According to PBE, the ordered Sn0.5Ge0.5(11-20) surface [R-3m, #166] (4.3 Å film, hydrogen-capped) has a valence band maximum below the vacuum level of 4.9 eV.

According to HSE03, the NaAs(100) surface [P2_12_12_1, #19] (14.8 Å film) (remark: doubtful: the step to a band edge, which was taken from another method's bands, may not hold here) has a valence band maximum below the vacuum level of 3.8 eV.

At the PBEsol level, the beta-YPS(110) surface (16.3 Å film) shows a valence band maximum below the vacuum level of 6.4 eV.

At the rev-vdW-DF2 level, a two-dimensional structure of ordered W0.5Mo0.5Te2 [Pmma, #51] (2 layers) shows a valence band maximum below the vacuum level of 5.0 eV.

According to RPBE, the (11-20) surface of GaAlP2 [R3m] (3.9 Å film) has a valence band maximum below the vacuum level of 5.7 eV.

According to HSE03, a two-dimensional structure of Sn2Hf2Se3S5 [Cm, #8] (1 layer) (remark: doubtful) has a valence band maximum below the vacuum level of 6.6 eV.

According to PBE, the Ge3SSeTe(010) surface [Cm, #8] (10.0 Å film) has a valence band maximum below the vacuum level of 5.0 eV.

At the PBE level, the (001) surface of SnGeO4 [I41/a] (5.5 Å film) shows a valence band maximum below the vacuum level of 7.7 eV.